Calculated properties

Au2Zn2Sb in I4/mmm by DFT (r2SCAN) → V_zz(Au) -20.1 ×10²¹ V/m², asymmetry parameter of the electric field gradient at Au 0.00, magnitude of e²qQ/h at the Au site 266 MHz, highest zero-field quadrupole resonance frequency of the Au nuclei 133 MHz
Ir2AuZn4 in Cmmm by DFT (r2SCAN) → V_zz(Ir) -17.3 ×10²¹ V/m², asymmetry parameter of the electric field gradient at Ir 0.06, magnitude of e²qQ/h at the Ir site 341 MHz, highest zero-field quadrupole resonance frequency of the Ir nuclei 170 MHz, V_zz(Au) 34.2 ×10²¹ V/m², asymmetry parameter of the electric field gradient at Au 0.06
MnRuIr2 in P4/mmm by DFT (r2SCAN) → V_zz(Ir) -7.74 ×10²¹ V/m², asymmetry parameter of the electric field gradient at Ir 0.60
Y2PtGe in P2_1/m by DFT (r2SCAN) → V_zz(Pt) 40.0 ×10²¹ V/m², asymmetry parameter of the electric field gradient at Pt 0.16
PdAgAuAl in P4mm by DFT (r2SCAN) → V_zz(Au) -0.03 ×10²¹ V/m²
Co8Ir in I4/mmm by DFT (r2SCAN) → V_zz(Ir) 2.17 ×10²¹ V/m², asymmetry parameter of the electric field gradient at Ir 0.00, magnitude of e²qQ/h at the Ir site 42.8 MHz, highest zero-field quadrupole resonance frequency of the Ir nuclei 21.4 MHz
Fr2HgF4 in I4/mmm by DFT (r2SCAN) → V_zz(Hg) -13.5 ×10²¹ V/m², asymmetry parameter of the electric field gradient at Hg 0.00, magnitude of e²qQ/h at the Hg site 126 MHz, highest zero-field quadrupole resonance frequency of the Hg nuclei 63.1 MHz
La5IrSb2 in Pnma by r2SCAN+rVV10 → V_zz(Ir) -9.99 ×10²¹ V/m², asymmetry parameter of the electric field gradient at Ir 0.94, magnitude of e²qQ/h at the Ir site 197 MHz, highest zero-field quadrupole resonance frequency of the Ir nuclei 112 MHz
Y3AuGa3 in C2/m by DFT (r2SCAN) → V_zz(Au) 21.9 ×10²¹ V/m², asymmetry parameter of the electric field gradient at Au 0.20, magnitude of e²qQ/h at the Au site 289 MHz, highest zero-field quadrupole resonance frequency of the Au nuclei 146 MHz
CaIr2Zn2B in P4/mmm by DFT (r2SCAN) → V_zz(Ir) -24.3 ×10²¹ V/m², asymmetry parameter of the electric field gradient at Ir 0.66
CuIr2O6 in P4_2/mnm by r2SCAN+U → V_zz(Ir) -19.1 ×10²¹ V/m², asymmetry parameter of the electric field gradient at Ir 0.05
Fr3AuPo in P6_3/m by r2SCAN+rVV10 → V_zz(Au) -49.1 ×10²¹ V/m², asymmetry parameter of the electric field gradient at Au 0.00, magnitude of e²qQ/h at the Au site 649 MHz, highest zero-field quadrupole resonance frequency of the Au nuclei 324 MHz
TaCrIr2 in I4/mmm by DFT (r2SCAN) → V_zz(Ta) -6.31 ×10²¹ V/m², asymmetry parameter of the electric field gradient at Ta 0.38, magnitude of e²qQ/h at the Ta site 483 MHz, highest zero-field quadrupole resonance frequency of the Ta nuclei 102 MHz
Y3Os4Ge13 in Pm-3n by DFT (r2SCAN) → V_zz(Os) 3.97 ×10²¹ V/m², asymmetry parameter of the electric field gradient at Os 0.00, magnitude of e²qQ/h at the Os site 82.5 MHz, highest zero-field quadrupole resonance frequency of the Os nuclei 41.2 MHz
Cm6IrCl11 in C2/m by r2SCAN+rVV10 → V_zz(Ir) 107 ×10²¹ V/m², asymmetry parameter of the electric field gradient at Ir 0.08, magnitude of e²qQ/h at the Ir site 2102 MHz, highest zero-field quadrupole resonance frequency of the Ir nuclei 1052 MHz
double perovskite Sr2FeIrO6 in C2/m by r2SCAN+U → V_zz(Ir) 0.54 ×10²¹ V/m², asymmetry parameter of the electric field gradient at Ir 0.12, magnitude of e²qQ/h at the Ir site 10.6 MHz, highest zero-field quadrupole resonance frequency of the Ir nuclei 5.30 MHz
Mg3PdAu2 in P4/mmm by DFT (r2SCAN) → V_zz(Au) -0.69 ×10²¹ V/m², asymmetry parameter of the electric field gradient at Au 0.00
Zr3NiIrPdAl3 in P-6 by DFT (r2SCAN) → V_zz(Ir) 48.6 ×10²¹ V/m², asymmetry parameter of the electric field gradient at Ir 0.00, magnitude of e²qQ/h at the Ir site 959 MHz, highest zero-field quadrupole resonance frequency of the Ir nuclei 480 MHz
RbHgClF2 in P4/mmm by DFT (r2SCAN) → V_zz(Hg) 3.84 ×10²¹ V/m², asymmetry parameter of the electric field gradient at Hg 0.00
Sc6PtAl5 in Cmmm by DFT (r2SCAN) → V_zz(Pt) -4.51 ×10²¹ V/m², asymmetry parameter of the electric field gradient at Pt 0.49
Cu4AuZn in P2_1/m by DFT (r2SCAN) → V_zz(Au) -5.29 ×10²¹ V/m², asymmetry parameter of the electric field gradient at Au 0.43, magnitude of e²qQ/h at the Au site 70.0 MHz, highest zero-field quadrupole resonance frequency of the Au nuclei 36.1 MHz
BaPt4Sn2 in I4/mcm by DFT (r2SCAN) → V_zz(Pt) -15.3 ×10²¹ V/m², asymmetry parameter of the electric field gradient at Pt 0.99
BaPtGa2 in Cmcm by DFT (r2SCAN) → V_zz(Pt) 17.7 ×10²¹ V/m², asymmetry parameter of the electric field gradient at Pt 0.24
Ba5Au2Ga in I4/mcm by DFT (r2SCAN) → V_zz(Au) 16.1 ×10²¹ V/m², asymmetry parameter of the electric field gradient at Au 0.91, magnitude of e²qQ/h at the Au site 213 MHz, highest zero-field quadrupole resonance frequency of the Au nuclei 120 MHz